Simulation summary

hexagonal BN, V(B), at the measured lattice, charge 0, spin 1/2, about C2v symmetry, nucleus: B with 3 N at 1.44 to 1.45 Å, 3.72 Å from the atom with the most spin, mean of 2 alike
functional: r2SCAN on HSE06 geometries
remark: may be spin-contaminated
¹¹B quadrupolar coupling constant C_Q: 3.72 MHz
integrated spin magnetization in the atom's Voronoi volume: 0.008 electrons